First-principles data

Ti<sub>5</sub>Te<sub>4</sub> in #87, Cl<sub>Te</sub> center, 1/12 substitution by r2SCAN+rVV10 -> DOS within ~0.4 eV of E<sub>F</sub> 0.797 states/eV per atom
Sr<sub>2</sub>PdZn<sub>5</sub> in #11 by DFT-PBEsol -> DOS within ~0.4 eV of E<sub>F</sub> 0.477 states/eV per atom